{"compound": "NpS2", "space_group": "P4/nmm", "system": "(001) surface, 22.4 Å film", "method": "PBEsol+SOC", "total magnetic moment per atom [μB/atom]": 1.04}
{"compound": "MgCeCu2", "space_group": "#194", "method": "HLE17", "density of states within about 0.2 eV of the Fermi energy [states/eV per atom]": 3.264}
{"compound": "BaHfWN4", "space_group": "#11", "system": "selenium on the nitrogen site (site 1 of 3), substitution level 1/16", "method": "HSE06", "calculated largest energy gap near the Fermi level [eV]": 1.200, "calculated occupied-unoccupied gap [eV]": 1.162, "net spin magnetization integrated over the cell [μ_B]": 1, "largest local magnetic moment (spin contribution) [μ_B]": 0.459}
{"compound": "δ-AuSn", "system": "bismuth on the gold site, substitution level 1/16", "method": "r2SCAN", "substitution energy [eV]": 1.51}
{"compound": "Rb2K2OBr2", "space_group": "I4/mmm", "system": "neutral K interstitial, 35-atom cell, from the pure elements", "method": "r2SCAN+D3(BJ)-ATM", "remark": "doubtful", "formation energy [eV]": 1.62}
{"compound": "Ag2Al", "space_group": "#10", "system": "mercury on the silver site (next to 10 Ag and 2 Al), substitution level 1/16", "method": "r2SCAN+SOC", "remark": "doubtful: it includes the strain energy of another functional's geometry", "substitution energy [eV]": 0.30}
{"compound": "BaGaAlTe4", "space_group": "P4/nbm", "system": "(100) surface, 8.4 Å film", "method": "r2SCAN+D4", "electron affinity χ [eV]": 3.71}
{"compound": "Zr2Ti3NbN6", "space_group": "Pmm2", "system": "neutral N vacancy (site 2 of 6), 48-atom cell", "method": "HSE06", "density of states within about 0.4 eV of the Fermi energy [states/eV per atom]": 0.326}
{"compound": "AgAu3Hg4SeS3", "space_group": "#1", "method": "SOGGA", "hole effective mass m_h* harmonically averaged over directions [mₑ]": 0.221}
{"compound": "C14 Laves phase NbCo2", "method": "PBEsol", "density of states within about 0.4 eV of the Fermi energy [states/eV per atom]": 1.466, "spin polarisation in the vicinity of the Fermi level [%]": -5.59, "largest local magnetic moment (spin contribution) [μ_B]": 0.502}
{"compound": "CuPtF6", "space_group": "P-1", "system": "Sb substituting for Cu (site 1 of 2), 1 in 6", "method": "PBEsol+U", "net spin magnetization integrated over the cell [μ_B]": 4, "largest local magnetic moment (spin contribution) [μ_B]": 0.706}
{"compound": "ZrPdSb", "space_group": "#62", "system": "neutral zirconium-on-palladium antisite, 24-atom cell, chemical potentials of the pure elements", "method": "OFR2", "remark": "doubtful: it includes the strain energy of another functional's geometry", "formation energy [eV]": 1.03}